Computed values

formula	symmetry	case	theory	calculated band gap E$_{g}$ [eV]
Cu$_{2}$AgPt	Pmm2, orthorhombic	(110)-oriented surface, film thickness 8.8 Å	GGA-PBEsol	0.00
PtRu$_{3}$	Imm2, orthorhombic	(100)-oriented surface, film thickness 5.4 Å	GGA-PBEsol	0.00
H$_{2}$Al$_{2}$S$_{3}$O	-	atomically thin sheet	GGA-PBEsol	1.84
Ga$_{2}$Al$_{2}$P$_{3}$As	Amm2, orthorhombic	-	LDA	1.28
ordered TaSe$_{1.5}$S$_{0.5}$	-	atomically thin sheet	GGA-PBEsol	0.00
AlInCdO$_{4}$	R3m, rhombohedral	(11$\bar{2}$0)-oriented surface, film thickness 8.4 Å	HSE	2.54
Ni$_{3}$PtPd$_{2}$Co$_{3}$Fe$_{3}$	Pm, monoclinic	-	r²SCAN	0.00
PbLiOI	C2/m, monoclinic	(010)-oriented surface, film thickness 10.1 Å	GGA-PBE	2.63
NbPO$_{5}$	P4/nmm, tetragonal	-	HSE06@PBE	5.31
Sn$_{3}$GeS$_{7}$Se	P3m1, trigonal	-	HSE	0.86
ZnSiN$_{2}$	P3m1, trigonal	-	r²SCAN+D3(BJ)-ATM	1.23
BiSrSbO$_{6}$	P312, trigonal	-	PBEsol+D3(BJ)	1.37